DFT results

Q: What does HSE06 give for B2AsSb (space group R3m) (-3% uniaxial strain along [1-100])?
A: The theoretical smallest direct gap is 2.140 eV.

Q: What does r²SCAN+D3(BJ)+SOC give for InAl2GaP2Sb2 (space group Pm)?
A: The formation energy is -0.3 eV/atom.

Q: What does PET-OMAD-S (machine-learned potential) give for Ga6AlAsSb6 (space group Imm2)?
A: The formation energy is -0.2 eV/atom.

Q: What does r²SCAN0 give for K2Ag2SeTe (space group P-6m2)?
A: The theoretical smallest direct gap is 1.685 eV.